DFT results

C on the Si site at the coincidence interface between B20 CoSi(001) and Ti-terminated TiN(111), substituting for Si 1.3 Å from the interface plane, one solute atom per 1.15 nm², matched at 6:15 surface cells, rotated by 0°, TiN strained by 1.5% and -2.4%; r2SCAN (remark: not checked against measurements; an idealized interface, with no sites tried inside the TiN; may not be fully relaxed; the host has moments that may be an artifact; the interface was relaxed in a higher electronic state); E_seg relative to a substitutional site in bulk CoSi (negative if bound): -2.37 eV
Mn on W's site beside an adatom of H in free-standing monolayer 2H-WS2; rev-vdW-DF2 (remark: its spin or shape changed in this method; such values missed their lab check); (+/0) defect level above the top of the valence band: 0.48 eV; (+/0) defect level below the bottom of the conduction band: 1.38 eV; CTL (+1/0) w.r.t. vacuum: -5.45 eV
MgO in Fm-3m, interstitial Cu, charge +1, no free-carrier scattering, 1e20 defects/cm³; r²SCAN + T-matrix and Boltzmann transport (remark: this method missed its lab check on dopants that give free carriers; the defect's scattering is probably a little low; may not be converged in the phonon mesh; rough, as an atom is too loosely held to be harmonic); relative lowering of the 300 K lattice thermal conductivity: 38 %; increase in thermal resistivity at 300 K: 11 m K/kW
α-cristobalite SiO2(101) surface with 4.9 single silanol groups/nm², reaction O-H* + InCl3 → O-InCl2* + HCl (first ligand exchange), simulation cell of area 1.63 nm²; r²SCAN+rVV10 (remark: this method missed its lab check on barriers); activation energy from the adsorbed state: 0.66 eV; transition-state energy relative to the separated reactants: -0.66 eV; activation barrier for the reverse reaction, starting from the adsorbed products: 0.06 eV; overall ΔE‡ including the desorption step (greatest rise from any state to any that follows it): 1.07 eV
isolated Cu adatom on Ru(0001) with 25% Ni in the top layer; RPBE (remark: the same calculation in r2SCAN+rVV10 missed its lab check on metal adatoms; the added element's arrangement is assumed); Ead, free-atom reference (negative for exothermic adsorption): -2.695 eV
MoN (molybdenum mononitride) in Pnma, aluminum substituting for nitrogen (Al_{N}), chemical-potential range limited by precipitation of the pure elements or by vacancies forming spontaneously, without other compounds as competing phases; RPBE on r²SCAN geometries (remark: not checked against measurements; the perfect host can distort, which makes this less sure); Al impurity formation energy in the Mo-rich limit, referenced to bulk Al: 4.79 eV; Al impurity formation energy in the N-rich limit, referenced to bulk Al: 5.23 eV
TiSi in Pnma, free-standing 0.42 nm diameter [100] nanowire, 6 atoms per repeat, as Ti3Si3; PBEsol on rescaled r²SCAN geometries (remark: this method missed its lab check on elements' work functions; partly reconstructed from the ideal cut; counted from a Fermi level inside its gap); Φ: 4.16 eV
O-site N dopant in amorphous InGaZnO (In/Ga/Zn = 2/1/3), at an O site with original Zn–O bonds of 1.98 and 2.08 Å and In–O bonds of 2.17 and 2.22 Å; HSE06 (relaxed in HSE06) (remark: a learned potential made the glass; not checked against measurements, and a related check on crystals missed; the RPA puts such levels lower in energy; one site in one model); (+/-) defect level below the bottom of the conduction band: 0.84 eV